DFT results

formula  symmetry  system  theory  remark  calculated band gap [eV]
BeCu2S4Si  Aem2  -  LDA  -  1.38
P2-CoNaO2  P63/mmc  shear strain of +4.5% between the [1-100] and [0001] directions  PBEsol  doubtful: two programs disagree under PBEsol  0.88
In9Ir2Sr  P6/mmm  -2.4% equibiaxial strain in (11-20)  r²SCAN  -  0.00
Hf2TaS2Se4  P3m1  -1.6% uniaxial strain along [0001]  MS-PBEl  -  0.00